Relaxed structures from a DFT study of these cases:
- Ag in place of one Si atom in the top plane of the Mo/Si-terminated tetragonal MoSi2(110) surface
- Ag in place of one Si atom 2.3 Å below the Mo/Si-terminated tetragonal MoSi2(110) surface
- Ag in place of one Si atom 4.5 Å below the Mo/Si-terminated tetragonal MoSi2(110) surface

They can include metastable forms, forms that only their symmetry keeps from distorting, and reference structures, such as a clean host or a free molecule. Many lattices were held, and may come from another functional. Learned potentials proposed many of the starting structures, and made any amorphous part.

A slab (1 Ag, 18 Mo and 35 Si atoms), relaxed in rev-vdW-DF2 with the first 18 atoms held:
54
Lattice="7.8727 0 0 -3.9298 6.8142 0 0 0 24.9" pbc="T T F"
Si -0.647 1.121 5.5
Mo 1.969 1.136 5.5
Si 4.585 1.15 5.5
Mo -1.965 3.407 5.5
Si 0.651 3.421 5.5
Si 3.292 3.393 5.5
Si -3.283 5.693 5.5
Si -0.642 5.664 5.5
Mo 1.974 5.678 5.5
Mo 0 0 7.773
Si 2.616 0.014 7.773
Si -1.318 2.286 7.773
Si 1.322 2.257 7.773
Mo 3.938 2.271 7.773
Si -2.612 4.529 7.773
Mo 0.004 4.543 7.773
Si 2.62 4.557 7.773
Si 1.327 6.8 7.773
Mo 1.968 1.136 10.032
Mo -1.965 3.407 10.034
Si -3.281 5.689 10.049
Mo 1.974 5.68 10.032
Si -0.649 1.125 10.055
Si 4.587 1.147 10.051
Si 0.652 3.418 10.051
Si 3.289 3.397 10.052
Si -0.645 5.669 10.052
Si 2.619 0.002 12.329
Si -1.318 2.284 12.339
Si 1.319 2.262 12.316
Mo 3.933 2.268 12.298
Si -2.617 4.537 12.32
Mo 0.009 4.546 12.298
Si 2.628 4.548 12.33
Mo -3.926 6.807 12.302
Si 1.324 6.805 12.316
Mo 1.975 1.137 14.55
Mo -1.951 3.383 14.526
Mo 1.969 5.674 14.55
Si -0.65 1.126 14.594
Si 4.584 1.141 14.602
Si 0.659 3.418 14.602
Si 3.318 3.398 14.629
Si -0.66 5.644 14.628
Si -3.28 5.687 14.663
Si 2.611 0.015 16.833
Mo -0.039 0.068 16.774
Mo 3.898 2.225 16.785
Si -1.336 2.319 16.818
Si 1.325 2.267 16.826
Mo 0.066 4.555 16.785
Si 2.623 4.562 16.833
Si 1.317 6.803 16.826
Ag -2.626 4.554 17.478

A slab (1 Ag, 18 Mo and 35 Si atoms), relaxed in rev-vdW-DF2 with the first 18 atoms held:
54
Lattice="7.8727 0 0 -3.9298 6.8142 0 0 0 24.9" pbc="T T F"
Si -0.647 1.121 5.5
Mo 1.969 1.136 5.5
Si 4.585 1.15 5.5
Mo -1.965 3.407 5.5
Si 0.651 3.421 5.5
Si 3.292 3.393 5.5
Si -3.283 5.693 5.5
Si -0.642 5.664 5.5
Mo 1.974 5.678 5.5
Mo 0 0 7.773
Si 2.616 0.014 7.773
Si -1.318 2.286 7.773
Si 1.322 2.257 7.773
Mo 3.938 2.271 7.773
Si -2.612 4.529 7.773
Mo 0.004 4.543 7.773
Si 2.62 4.557 7.773
Si 1.327 6.8 7.773
Mo 1.969 1.137 10.026
Si 0.657 3.412 10.048
Mo 5.904 3.403 10.023
Mo 1.979 5.68 10.023
Si 4.589 1.144 10.062
Si 7.223 1.125 10.055
Si 3.291 3.397 10.055
Si -3.279 5.687 10.062
Si -0.647 5.673 10.052
Mo 0.015 4.526 12.233
Si 1.312 2.277 12.333
Mo 3.942 2.273 12.296
Si 6.559 2.276 12.323
Si -2.588 4.543 12.347
Si 2.627 4.548 12.323
Si 1.303 6.787 12.347
Mo 3.941 6.812 12.296
Si 2.619 0.01 12.367
Si -0.65 1.13 14.614
Si 4.571 1.142 14.611
Mo 1.904 1.25 14.581
Mo 5.859 3.326 14.576
Si 3.287 3.4 14.614
Si -3.269 5.701 14.611
Mo 2.069 5.68 14.576
Si 0.618 3.479 14.658
Ag -0.671 5.714 14.695
Si 6.526 2.24 16.849
Mo 3.95 2.271 16.81
Si -2.542 4.51 16.846
Si 2.675 4.559 16.849
Si 1.309 6.731 16.847
Mo 3.939 6.804 16.81
Si 2.601 0.041 16.888
Si 1.333 2.24 16.867
Mo 0.069 4.431 17.005

A slab (1 Ag, 18 Mo and 35 Si atoms), relaxed in rev-vdW-DF2 with the first 18 atoms held:
54
Lattice="7.8727 0 0 -3.9298 6.8142 0 0 0 24.9" pbc="T T F"
Si -0.647 1.121 5.5
Mo 1.969 1.136 5.5
Si 4.585 1.15 5.5
Mo -1.965 3.407 5.5
Si 0.651 3.421 5.5
Si 3.292 3.393 5.5
Si -3.283 5.693 5.5
Si -0.642 5.664 5.5
Mo 1.974 5.678 5.5
Mo 0 0 7.773
Si 2.616 0.014 7.773
Si -1.318 2.286 7.773
Si 1.322 2.257 7.773
Mo 3.938 2.271 7.773
Si -2.612 4.529 7.773
Mo 0.004 4.543 7.773
Si 2.62 4.557 7.773
Si 1.327 6.8 7.773
Mo 1.989 5.651 9.949
Mo 1.967 1.136 10.028
Mo -1.964 3.409 10.028
Si 7.203 1.108 10.086
Si 4.582 1.155 10.08
Si 0.647 3.411 10.062
Si 3.279 3.415 10.06
Si -3.272 5.691 10.062
Si -0.62 5.677 10.086
Mo 0.097 0.018 12.339
Si 2.642 0.02 12.337
Ag 5.224 0.042 12.339
Si 1.313 2.287 12.337
Si 6.536 2.266 12.337
Mo 3.868 2.393 12.339
Mo -0.061 4.467 12.339
Si 2.59 4.61 12.345
Si 5.24 4.551 12.337
Mo 1.964 1.139 14.62
Si 7.211 1.1 14.611
Si 4.577 1.162 14.625
Mo -1.966 3.412 14.62
Si 0.643 3.418 14.636
Si 3.283 3.407 14.64
Si -3.277 5.697 14.636
Si -0.617 5.666 14.611
Mo 1.989 5.651 14.718
Mo 0.011 0.004 16.83
Mo 3.939 2.269 16.821
Mo -0.006 4.534 16.83
Si 2.611 0.02 16.862
Si 1.331 2.242 16.891
Si 6.55 2.292 16.862
Si 5.268 4.513 16.891
Si 2.616 4.562 16.931
Si 1.333 6.788 16.93
